{"compound": "germanium", "system": "(Ga_Ge + S_Ge) complex, total magnetic moment 1 μB for q = 0 and 0 μB for q = -1", "method": "DFT-HSE06", "remark": "it has rearranged away from the named sites; such values missed their lab check", "structural relaxation energy of the q = 0 state from the atomic positions of the q = -1 state [eV]": 0.62, "structural relaxation energy of the q = -1 state from the atomic positions of the q = 0 state [eV]": 0.23}
{"compound": "hexagonal boron nitride", "system": "(Be_B + Si_B) complex, at the measured lattice, charge +1, spin 1/2, about C1 symmetry, nucleus: N with 2 B at 1.45 to 1.46 Å and 1 Be at 1.58 Å, with the most spin", "method": "DFT-HSE06", "¹⁴N Fermi contact hyperfine constant [MHz]": 17.7, "¹⁴N anisotropic hyperfine constant b (A∥ = a + 2b) [MHz]": 27.4, "¹⁴N NQCC [MHz]": 5.10, "asymmetry parameter η": 0.66, "spin-up minus spin-down electron count in the atom's Voronoi cell [electrons]": 0.557, "s-orbital spin population in the atom's PAW sphere [electrons]": 0.013}
{"compound": "amorphous ZnSnO3", "system": "reaction Sn-O + H2O → Sn-OH + H-O of one molecule with one Sn-O bond, lowest found in a search over such bonds", "method": "rev-vdW-DF2 on r²SCAN+rVV10 geometries", "remark": "the same calculation in r2SCAN+rVV10 missed its lab check on reaction energies; a learned potential made the glass; the search is unsure in glasses with a metal; the attacked bond doesn't fully break", "energy of the product minus that of the free molecule plus the empty glass [eV]": -0.21}
{"compound": "reaction AlCpI* → Al(Cp)* + I* on Al-terminated Ni2Al3(10-11)", "method": "harmonic transition-state theory on r²SCAN+rVV10//rev-vdW-DF2", "remark": "the same calculation in rev-vdW-DF2 missed its lab check on barriers", "log10 k_fwd (s⁻¹) at 200 °C": 11.3, "log10 k_fwd (s⁻¹) at 300 °C": 11.5, "log10 k_fwd (s⁻¹) at 400 °C": 11.6, "log₁₀(k_−1/s⁻¹), reverse step, per site with θ = 1 for each reacting adsorbate, T = 300 °C": 8.3}
{"compound": "CoCp(CO)2 adsorbed on hydroxylated bixbyite In2O3(111), with 3.4 bridging OH per nm²", "system": "molecularly adsorbed at 0.56 per nm²", "method": "r²SCAN+rVV10", "remark": "a bond of the surface opens", "Q_Bader(adsorbate), net [e]": -0.01, "vacuum energy level shift on adsorption [eV]": -0.04}
{"compound": "O-adsorbed InP(110) (θ = 2.0 O/nm², initially adsorbate-free surface)", "system": "surface area of 1.47 nm² per cell", "method": "RPBE//r²SCAN+rVV10", "remark": "a rebuilt layer, which a real surface needn't reach; r2SCAN+rVV10 missed its lab check on level shifts", "shift of the vacuum level from the unmodified surface, relative to the potential deep in the slab [eV]": 0.01}
{"compound": "clean GaAs(001)-c(4×4)β", "system": "neutral S atom on As's site, 1.28 nm² cell", "method": "HSE06-D3(BJ)//r²SCAN+rVV10", "remark": "r2SCAN+rVV10 missed its lab check; includes a rearrangement of the surface; may include the trapping of the dopant's carrier", "segregation energy from the eighth atomic layer to the second atomic layer (a fourfold site next to two anions) (negative if favourable) [eV]": -0.39, "segregation energy from the eighth atomic layer to the second atomic layer (a threefold site next to one anion) (negative if favourable) [eV]": -0.93}
{"compound": "amorphous SiO2 with 4.1 Si-CH3 per nm²", "system": "one impact of a neutral 25 eV Ar atom, incident along the normal, on a line that passes 1.54 Å from O 3.2 Å below the top and 1.40 Å from O 5.8 Å below the top, slab at 0 K, depths below the host's highest atom, negative above it", "method": "r²SCAN molecular dynamics", "remark": "one trajectory, not a mean; a learned potential made the glass", "projectile–nearest-atom separation at 1.2 fs [Å]": 3.03, "projectile–nearest-atom separation at 7.1 fs [Å]": 2.83, "projectile–nearest-atom separation at 13 fs [Å]": 2.78, "projectile–nearest-atom separation at 18.9 fs [Å]": 2.87, "projectile–nearest-atom separation at 24.8 fs [Å]": 3.10, "projectile–nearest-atom separation at 30.7 fs [Å]": 2.69}
{"compound": "zinc-blende GaAs", "space_group": "F-43m", "system": "As on Ga's site next to C on As's site, in its lowest form at each charge", "method": "DFT-r2SCAN", "defect relaxation volume for q = 0 [Å³]": -20.0, "slope of the defect formation energy versus biaxial strain in the (001) plane (tensile positive) for charge state 0 [meV/%]": 104, "∂E_form/∂ε for [110] uniaxial loading with free lateral relaxation, tensile strain positive, charge 0 [meV/%]": 51}
{"compound": "initially bare α-Al2O3(1-102), after replacing 8.2 O per nm² by S", "system": "reaction O(surface) + H2S(g) → S(surface) + H2O(g), surface area of 1.22 nm² per cell", "method": "r²SCAN+rVV10", "remark": "not checked against measurements; a rebuilt layer, which a real surface needn't reach", "average ΔE of reaction over the coverage range from zero to the present coverage [eV]": 0.80, "mean ΔE_rxn from 6.6 nm⁻² up to this coverage [eV]": 0.91}
{"compound": "cubic hafnium(III) nitride", "space_group": "Fm-3m", "system": "vacancy-assisted Ga migration, on the N sublattice, in a pair with one N vacancy", "method": "RPBE on r²SCAN geometries", "remark": "not checked against measurements; activation energies built on it missed their lab check", "activation energy for migration in three dimensions [eV]": 3.26, "highest saddle-point energy for solute jumps, relative to the most stable solute–vacancy pair [eV]": 3.26}
{"compound": "β-MoSi2", "space_group": "P6222", "system": "interstitial Pt, in the growth that favours it most, with chemical potentials relative to the elements of -1.04 eV for Pt", "method": "r²SCAN with HSE06 band edges", "remark": "an unsure finite-size correction; a lower state may be missing; not checked against measurements", "formation energy E_f of the defect with charge 0 for a Fermi level at the top of the valence band [eV]": 5.00, "formation energy E_f of the defect with charge -2 for a Fermi level at the top of the valence band [eV]": 6.08, "formation energy ΔEf with the Fermi level at the center of the bandgap [eV]": 5.00}
{"compound": "α-quartz germanium(IV) oxide", "space_group": "P3121", "system": "point defect Al_Ge, overall spin moment 2 μB when the defect charge is +1, 1 μB when it is 0, metastable arrangement when it is +1", "method": "DFT-r2SCAN", "remark": "one charge would lose its carrier to a band; such values missed their lab check", "effective vibrational quantum ħΩ at charge +1 along the generalized coordinate Q between charge states +1 and 0 [meV]": 18, "structural relaxation energy of the q = 0 state from the atomic positions of the q = +1 state [eV]": 0.45, "mean number of phonons emitted (Huang–Rhys factor) on relaxing in charge state 0 from the charge +1 geometry": 9.8, "effective vibrational quantum ħΩ at charge 0 along the generalized coordinate Q between charge states +1 and 0 [meV]": 24, "full width at half maximum of the emission band at 0 K for electron capture at charge +1 [eV]": 0.41}
{"compound": "CoTi", "space_group": "Pm-3m", "system": "interstitial C, most stable site, C next to 2 Co and 4 Ti, C taken from CH4 with release of H2", "method": "r²SCAN+rVV10 on rescaled r²SCAN geometries", "remark": "not checked against measurements; run without spin, though r2SCAN and PBEsol would make the crystal ferromagnetic", "E_sol (no ZPE) [eV]": 0.06, "E_sol incl. r2SCAN ZPE [eV]": -0.49}
{"compound": "aqueous conversion of [WCl(OH)4(H2O)]⁻ (octahedral, triplet) to [WCl(OH)4]⁻ (trigonal bipyramidal, triplet)", "system": "liquid water as the balancing species", "method": "r²SCAN-D4/SMD//B3LYP-D4 with no outer waters", "remark": "not checked against measurements", "standard Gibbs free energy change at 25 °C [kJ mol⁻¹]": -1.9}
{"compound": "amorphous In-Ga oxide (In:Ga = 3:1)", "system": "O atom (bonded to 3 In and 1 Ga at 2.06 to 2.22 Å), defect-free, quenched sample 6", "method": "r²SCAN with semicore states", "remark": "such values missed their lab check; a learned potential made the glass", "electric quadrupole coupling constant C_Q of the O-17 nucleus [MHz]": 1.80}